First-principles data

DFT (r2SCAN) predicts that CdHfSi2O7 [C2] (remark: doubtful: two programs disagree under PBEsol) has a refractive index at 193 nm of 2.310.

DFT (r2SCAN) predicts that ZrPt6Cu [P4/mmm] (at 16 GPa) (remark: doubtful: two programs disagree under PBEsol) has a refractive index at 193 nm of 1.229.

rev-vdW-DF2 predicts that VPtS3Se [Pm, monoclinic] has a refractive index at 193 nm of 1.582 and an extinction coefficient at 193 nm of 1.617.

DFT (r2SCAN) gives K2BaPtO4 [I-4m2] a refractive index at 193 nm of 2.254 and an extinction coefficient at 193 nm of 0.764.

DFT (r2SCAN) predicts that the Mg-Ta-Ag compound Mg4TaAg5 [P4/mmm, tetragonal] (remark: doubtful: two programs disagree under PBEsol) has a refractive index at 193 nm of 0.983.

DFT (PBEsol) predicts that Mg2Lu2O5 [P63/mmc] has a refractive index at 193 nm of 2.360, an extinction coefficient at 193 nm of 0.819, a long-wavelength refractive index (mean over directions) of 1.931 and a birefringence (extraordinary less ordinary index) of -0.089.

DFT (PBEsol) gives CsRbK2Cl4 [P2/m] a refractive index at 193 nm of 2.102, an extinction coefficient at 193 nm of 0.360 and a long-wavelength refractive index (mean over directions) of 1.560.

DFT (PBEsol) predicts that RuAg2O2F4 [C2/m, monoclinic] has a refractive index at 193 nm of 1.462, an extinction coefficient at 193 nm of 0.662 and an onset of strong absorption (10 per μm) of 0.872 eV.

DFT (r2SCAN) gives Rb2MoF6 (rubidium molybdenum fluoride) [P-3m1, trigonal] (at the lattice parameters of Cs2MoF6) (remark: doubtful: the cells may be in different spin or electronic states, so their differences needn't come from the stated change) a refractive index at 193 nm of 1.853 and an extinction coefficient at 193 nm of 0.045.

DFT (r2SCAN) predicts that the Au-In-Sn compound Au6InSn [Cmmm, orthorhombic] (+2.25% [100]/[010] shear strain) (remark: doubtful: two programs disagree under PBEsol) has a refractive index at 193 nm of 1.192.

r2SCAN-L gives Sr2Pt4Si3 (strontium platinum silicide) [I-4m2, tetragonal] a refractive index at 193 nm of 1.428 and an extinction coefficient at 193 nm of 1.497.

hybrid DFT (HSE06) predicts that HfGeO4 [Cmmm, orthorhombic] (-3.6% (100) biaxial strain) (remark: doubtful: two programs disagree under PBEsol) has a refractive index at 193 nm of 2.254.

DFT (r2SCAN) gives Al4GaN4As [I-4m2, tetragonal] (+1.5% uniaxial deformation along [001]) a refractive index at 193 nm of 2.596 and an extinction coefficient at 193 nm of 1.796.

DFT (r2SCAN) gives the Mg-Ag compound MgAg3 [Pmmn, orthorhombic] (remark: doubtful: two programs disagree under PBEsol) a refractive index at 193 nm of 0.858.

DFT (r2SCAN) gives Au3Sn [I4/mmm] (remark: doubtful: two programs disagree under PBEsol) a refractive index at 193 nm of 1.245.

DFT (r2SCAN) predicts that Cu7Si2 (copper silicide) [P-3m1, trigonal] (remark: doubtful: two programs disagree under PBEsol) has a refractive index at 193 nm of 1.620.

mBJ gives BeMg2Te3 [Cmc21] (remark: doubtful) a refractive index at 193 nm of 1.831.

DFT (r2SCAN) gives the Sc-Pt-Au compound ScPt2Au [P4/mmm, tetragonal] (remark: doubtful: two programs disagree under PBEsol) a refractive index at 193 nm of 1.117.

MVS predicts that Ti4TaGe5 (titanium tantalum germanide) [P4/mmm, tetragonal] (remark: doubtful) has a refractive index at 193 nm of 1.702.

DFT (r2SCAN) predicts that the Mg-Pt-Pd-Ag compound Mg4PtPd2Ag [R-3m, rhombohedral] (remark: doubtful: two programs disagree under PBEsol) has a refractive index at 193 nm of 0.997.

DFT (PBEsol) predicts that Au3Ge (gold germanide) [Pmmn, orthorhombic] (remark: doubtful: two programs disagree under PBEsol) has a refractive index at 193 nm of 1.416.

DFT (PBEsol) gives the Ag-Sn compound Ag3Sn [P63/mmc, hexagonal] (remark: doubtful: two programs disagree under PBEsol) a refractive index at 193 nm of 0.952.

DFT (PBEsol) gives Pb2SnHf3O9 [Cmmm] (remark: doubtful: two programs disagree under PBEsol) a refractive index at 193 nm of 2.134.

r2SCAN+rVV10 gives orthorhombic GeTe a refractive index at 193 nm of 1.329 and an extinction coefficient at 193 nm of 1.718. Measurements on GeTe (distorted rock-salt, R3m) find a refractive index of 6 (electronic part, low-frequency (long-wavelength) limit).

DFT (PBEsol) predicts that PdPtCu2O4 (palladium platinum copper oxide) [P2/m, monoclinic] (-3% uniaxial deformation along [001]) has a refractive index at 193 nm of 1.059 and an extinction coefficient at 193 nm of 1.216.

DFT (r2SCAN) predicts that the Y-Au-Ag compound YAu4Ag2 [I4/mmm, tetragonal] (remark: doubtful: two programs disagree under PBEsol) has a refractive index at 193 nm of 1.045.

DFT (PBEsol) gives ordered Ba0.5Ca0.5MoO4 [I-4, tetragonal] a refractive index at 193 nm of 2.219, an extinction coefficient at 193 nm of 0.833, a long-wavelength refractive index (mean over directions) of 1.966 and a birefringence (extraordinary less ordinary index) of 0.000.

DFT (r2SCAN) predicts that InB3NP3 [Pm, monoclinic] has a refractive index at 193 nm of 1.607 and an extinction coefficient at 193 nm of 2.084.

DFT (PBEsol) gives Cs2PbZn2S4 (cesium lead zinc sulfide) [C2/m, monoclinic] a refractive index at 193 nm of 1.994, an extinction coefficient at 193 nm of 1.504 and a long-wavelength refractive index (mean over directions) of 2.414.

DFT (r2SCAN) gives the Ag-Cu compound AgCu3 [P4/nmm, tetragonal] (remark: doubtful: two programs disagree under PBEsol) a refractive index at 193 nm of 1.050.

revTPSS predicts that the Mg-Y compound Mg2Y3 [P4/mmm, tetragonal] (at 4.5 GPa) (remark: doubtful) has a refractive index at 193 nm of 1.260.

DFT (PBEsol) gives CdPbSeTe [P4/nmm, tetragonal] (at 2 GPa) a refractive index at 193 nm of 1.249 and an extinction coefficient at 193 nm of 1.743.